{"formula": "BaSrTi2O6", "sg": "#160", "case": "+0.75% equibiaxial strain in (0001)", "xc": "rigid-ion Morse (force field)", "remark": "doubtful", "energy relative to the unstrained cell [meV/atom]": 1.626, "mean in-plane stress, positive in tension [GPa]": 2.745}
{"formula": "wurtzite GaN", "sg": "P63mc", "case": "+2% uniaxial strain along [1-100]", "xc": "DFT (PBE)", "energy relative to the unstrained cell [meV/atom]": 3.931, "uniaxial stress, positive in tension [GPa]": 5.472}
{"formula": "YScInN3", "sg": "#44", "case": "shear strain of +3.6% between the [001] and [100] directions", "xc": "DFT (PBEsol)", "energy relative to the unstrained cell [meV/atom]": 3.703, "shear stress [GPa]": 2.564}
{"formula": "Sr2RuNbO6", "sg": "#123", "case": "uniaxially strained by -1% along [110]", "xc": "MACE-MPA-0 (machine-learned potential)", "energy relative to the unstrained cell [meV/atom]": 0.717, "uniaxial stress, positive in tension [GPa]": -1.731}
{"formula": "Al2O3", "sg": "#160", "case": "-0.75% equibiaxial strain in (0001)", "xc": "DFT-LDA", "energy relative to the unstrained cell [meV/atom]": 2.032, "mean in-plane stress, positive in tension [GPa]": -4.634}
{"formula": "SnGe7Si4", "sg": "#156", "case": "+3% equibiaxial strain in (0001)", "xc": "DFT-LDA", "energy relative to the unstrained cell [meV/atom]": 21.30, "mean in-plane stress, positive in tension [GPa]": 4.942}
{"formula": "Al2S3", "sg": "#167", "case": "(0001) biaxial strain, ε∥ = +3%, ε⊥ = 0", "xc": "PET-MAD-S 1.6 (machine-learned potential)", "energy relative to the unstrained cell [meV/atom]": 23.57, "mean in-plane stress, positive in tension [GPa]": 6.794}
{"formula": "Mg2GeSiN4", "sg": "#7", "case": "uniaxially strained by +2% along [100]", "xc": "PET-OMAD-S (machine-learned potential)", "energy relative to the unstrained cell [meV/atom]": 3.476, "uniaxial stress, positive in tension [GPa]": 5.034}
{"formula": "Hg6ZnSeTe6", "sg": "#160", "case": "uniaxially strained by +2% along [0001], zero transverse strain", "xc": "optB88-vdW", "energy relative to the unstrained cell [meV/atom]": 3.083, "uniaxial stress, positive in tension [GPa]": 1.401}
{"formula": "Sn4Ge3", "sg": "C2/m", "case": "+1.2% biaxial strain in the (010) plane", "xc": "DFT (PBE)", "remark": "doubtful", "energy relative to the unstrained cell [meV/atom]": 0.910}
{"formula": "w-BN", "case": "uniaxially strained by -3% along [11-20], zero transverse strain", "xc": "DFT (PBEsol)", "energy relative to the unstrained cell [meV/atom]": 16.86, "uniaxial stress, positive in tension [GPa]": -31.15}
{"formula": "TaNb3W4Mo4", "sg": "Cm", "case": "-1.5% uniaxial strain along [100]", "xc": "DFT (PBE)", "energy relative to the unstrained cell [meV/atom]": 3.171, "uniaxial stress, positive in tension [GPa]": -4.200}
{"formula": "SrHfO3", "sg": "Imma", "case": "+1.5% biaxial strain in the (001) plane", "xc": "WC", "energy relative to the unstrained cell [meV/atom]": 5.674, "mean in-plane stress, positive in tension [GPa]": 4.369}
{"formula": "Ga3AlAs4", "sg": "#6", "case": "+2% equibiaxial strain in (001)", "xc": "GFN1-xTB (tight binding)", "energy relative to the unstrained cell [meV/atom]": 6.711, "mean in-plane stress, positive in tension [GPa]": 2.199}
{"formula": "orthorhombic ZnSb", "case": "uniaxially strained by -1% along [100]", "xc": "MACE-MPA-0+D3(BJ) (machine-learned potential)", "energy relative to the unstrained cell [meV/atom]": 0.417, "uniaxial stress, positive in tension [GPa]": -0.548}
{"formula": "hcp Ru", "sg": "P63/mmc", "case": "+2.25% biaxial strain in the (10-10) plane, other dimensions held", "xc": "GFN1-xTB (tight binding)", "energy relative to the unstrained cell [meV/atom]": 22.76, "mean in-plane stress, positive in tension [GPa]": 10.39}